{"formula": "Mg3Ag3Zn2", "sg": "P-1", "case": "silver-site palladium (Pd_{Ag}) (8-fold site), 1 out of 12", "xc": "DFT (PBEsol)", "unit cell dimension a [Å]": 3.521, "b-axis length [Å]": 4.333, "lattice constant c [Å]": 9.173, "mean distance between the dopant and its 8 nearest neighbours [Å]": 2.760, "ΔV/V (per-atom volumes) [%]": -0.805}
{"formula": "ordered Sr1.5Ca0.5Zn", "case": "film, in (110) orientation,, thickness ≈ 8 Å, Ba substituted for the outermost Ca", "xc": "WC", "density of electronic states g(E) within roughly 0.2 eV on either side of the Fermi level [states/eV per atom]": 0.820}
{"formula": "SrNi4O8", "sg": "R-3m", "case": "oxygen-site fluorine (F_{O}) (site 2 of 2), 1 out of 16", "xc": "DFT (PBEsol)", "unit cell dimension a [Å]": 5.650, "lattice constant c [Å]": 17.62, "mean distance between the dopant and its 3 nearest neighbours [Å]": 2.217, "ΔV/V (per-atom volumes) [%]": 0.223}
{"formula": "Sn5Se5S", "sg": "C2/m", "xc": "PET-MAD-S 1.6 (machine-learned potential)", "compression modulus [GPa]": 44}